Formula & Symmetry & Case & Functional & Remark & Result \\
\hline
α-Al2O3 & R-3c & C on Al's site next to Ge on Al's site, in its lowest form at each charge & HSE06 hybrid DFT & not checked against measurements & formation energy relative to the unstrained crystal at -1.5% hydrostatic volume strain, charge +2, Fermi energy at the valence band edge 78 meV; formation energy relative to the unstrained crystal at +1.5% hydrostatic volume strain, charge +2, Fermi energy at the valence band edge -85 meV; strain-induced shift in formation energy under -2% in-plane biaxial strain on (001), q = +2, E_F = E_VBM 29 meV; strain-induced shift in formation energy under +2% in-plane biaxial strain on (001), q = +2, E_F = E_VBM 339 meV; strain-induced shift in formation energy for charge state q = +2 with E_F at the valence band maximum, uniaxial stress along [100], ε = -1% 9 meV; strain-induced shift in formation energy for charge state q = +2 with E_F at the valence band maximum, uniaxial stress along [100], ε = +1% 63 meV \\
cassiterite (stannic oxide) & - & Cr atom occupying a Sn lattice site, in its lowest form at each charge & HSE06 hybrid DFT & the spin is unsure; the supercell may bias an open shell's anisotropy; not checked against measurements & formation energy relative to the unstrained crystal at -1.5% hydrostatic volume strain, charge +1, Fermi energy at the valence band edge -195 meV; formation energy relative to the unstrained crystal at +1.5% hydrostatic volume strain, charge +1, Fermi energy at the valence band edge 174 meV; strain-induced shift in formation energy under -2% in-plane biaxial strain on (001), q = +1, E_F = E_VBM -326 meV; strain-induced shift in formation energy under +2% in-plane biaxial strain on (001), q = +1, E_F = E_VBM 173 meV; strain-induced shift in formation energy for charge state q = +1 with E_F at the valence band maximum, uniaxial stress along [100], ε = -1% -30 meV; strain-induced shift in formation energy for charge state q = +1 with E_F at the valence band maximum, uniaxial stress along [100], ε = +1% 25 meV \\
diamond cubic Si & Fd-3m & Au on Si's site next to interstitial C, in its lowest form at each charge & HSE06 hybrid DFT & the spin is unsure & formation energy change ΔE_form of the defect in charge state 0 for a -1.5% hydrostatic change in cell volume 64 meV; formation energy change ΔE_form of the defect in charge state 0 for a +1.5% hydrostatic change in cell volume -64 meV; formation energy relative to the unstrained crystal at -2% biaxial strain in the (001) plane, most stable orientation, defect charge 0 -228 meV; formation energy relative to the unstrained crystal at +2% biaxial strain in the (001) plane, most stable orientation, defect charge 0 -297 meV; strain-induced shift in formation energy for the lowest-energy defect orientation, uniaxial stress along [110], -1% strain, q = 0 -97 meV; strain-induced shift in formation energy for the lowest-energy defect orientation, uniaxial stress along [110], +1% strain, q = 0 -113 meV \\
w-aluminum nitride & - & interstitial N next to a Hf atom occupying an Al lattice site, in its lowest form at each charge & HSE06 hybrid DFT & not checked against measurements & formation energy relative to the unstrained crystal at -1.5% hydrostatic volume strain, charge -2, Fermi energy at the valence band edge 345 meV; formation energy relative to the unstrained crystal at +1.5% hydrostatic volume strain, charge -2, Fermi energy at the valence band edge -338 meV; strain-induced shift in formation energy under -2% in-plane biaxial strain on (001), q = -2, E_F = E_VBM 1273 meV; strain-induced shift in formation energy under +2% in-plane biaxial strain on (001), q = -2, E_F = E_VBM -1307 meV; E_form(ε = -1%) − E_form(ε = 0), uniaxial σ ∥ [100], q = -2, E_F = E_V, lowest-energy orientation 192 meV; E_form(ε = +1%) − E_form(ε = 0), uniaxial σ ∥ [100], q = -2, E_F = E_V, lowest-energy orientation -261 meV \\
3C-silicon carbide & #216 & Si-site vacancy next to a N atom occupying a C lattice site, in its lowest form at each charge & HSE06 hybrid DFT & the spin is unsure; not checked against measurements & formation energy relative to the unstrained crystal at -1.5% hydrostatic volume strain, charge +1, Fermi energy at the valence band edge 10 meV; formation energy relative to the unstrained crystal at +1.5% hydrostatic volume strain, charge +1, Fermi energy at the valence band edge -22 meV; formation energy relative to the unstrained crystal at -2% biaxial strain in the (001) plane, most stable orientation, defect charge +1, Fermi energy at the valence band edge 6 meV; E_form(ε = -1%) − E_form(ε = 0), uniaxial σ ∥ [110], q = +1, E_F = E_V, lowest-energy orientation 26 meV; E_form(ε = +1%) − E_form(ε = 0), uniaxial σ ∥ [110], q = +1, E_F = E_V, lowest-energy orientation -14 meV \\
monoclinic HfO2 & P21/c & C on O's site next to Sr on Hf's site, in its lowest form at each charge & HSE06 hybrid DFT & not checked against measurements & formation energy relative to the unstrained crystal at -1.5% hydrostatic volume strain, charge -2, Fermi energy at the valence band edge 338 meV; formation energy relative to the unstrained crystal at +1.5% hydrostatic volume strain, charge -2, Fermi energy at the valence band edge -368 meV; strain-induced shift in formation energy under -2% in-plane biaxial strain on (001), q = -2, E_F = E_VBM 676 meV; strain-induced shift in formation energy for charge state q = -2 with E_F at the valence band maximum, uniaxial stress along [100], ε = -1% 93 meV; strain-induced shift in formation energy for charge state q = -2 with E_F at the valence band maximum, uniaxial stress along [100], ε = +1% -120 meV \\